Calculated properties

When CoNi (Fm-3m) is measured, the ordered moment is 1.8 μB (for Co, neutron diffraction) and the saturation moment per atom is 1.2 μB (extrapolated to 0 K and infinite field, magnetic induction). With r2SCAN, we obtain for L10 CoNi a largest atomic moment of 2.00 μB, a magnetisation of 1.41 T, a size of the spin polarisation at Fermi level of 57 % and a lead of parallel spins over the best other order of 121 meV per magnetic atom.

With r2SCAN, we obtain for Mn3CoNi2 in P4/mmm a largest atomic moment of 3.67 μB, a magnetisation of 2.24 T, a size of the spin polarisation at Fermi level of 91 % and a lead of parallel spins over the best other order of 121 meV per magnetic atom.

With r2SCAN, we obtain for TiTa3 in Immm (remark: the magnetic order is undecided) a largest atomic moment of 0.47 μB, a magnetisation of 0.00 T, a size of the spin polarisation at Fermi level of 0.00 % and a lead of parallel spins over the best other order of -4 meV per magnetic atom.

Calculations on Ca2MgMn2As2O2 in I4/mmm with r2SCAN yield a largest atomic moment of 3.82 μB, a magnetisation of 0.00 T and a lead of parallel spins over the best other order of -529 meV per magnetic atom.

Calculations on MnFe5RhPt in P4mm with r2SCAN yield a largest atomic moment of 3.96 μB, a magnetisation of 2.20 T, a size of the spin polarisation at Fermi level of 36 % and a lead of parallel spins over the best other order of 15 meV per magnetic atom.

With r2SCAN, we obtain for ZrReSi in P4/nmm (remark: the magnetic order is undecided) a largest atomic moment of 0.20 μB, a magnetisation of 0.07 T, a size of the spin polarisation at Fermi level of 3 % and a lead of parallel spins over the best other order of 3 meV per magnetic atom.

Calculations on ScMn2SiC in Cmcm with r2SCAN yield a largest atomic moment of 1.57 μB, a magnetisation of 0.60 T, a size of the spin polarisation at Fermi level of 6 % and a lead of parallel spins over the best other order of 21 meV per magnetic atom.

With r2SCAN, we obtain for ScZrTiReOs2 in P4mm (remark: the magnetic order is undecided) a largest atomic moment of 0.23 μB, a magnetisation of 0.04 T, a size of the spin polarisation at Fermi level of 10 % and a lead of parallel spins over the best other order of -2 meV per magnetic atom.